Simulation summary

amorphous-phase InGaZnO4, O atom (bonded to 1 In, 1 Ga and 1 Zn; 3.55 Å from the defect) at an O vacancy holding one H (charge -1; as H on metal; the missing O was bonded to 1 In, 1 Ga and 2 Zn; nearest metals Zn at 1.9 Å, Zn at 2.1 Å, In at 2.7 Å, Ga at 2.7 Å and Zn at 3.1 Å) / DFT-r2SCAN (remark: such values missed their lab check; a learned potential made the glass; metals trap two of the electrons, and in HSE06 such forms are almost never as stable as charge +1; the sign means little, as η is near 1) / C_Q(¹⁷O): -4.63 MHz / asymmetry ηQ of the quadrupole coupling tensor: 0.92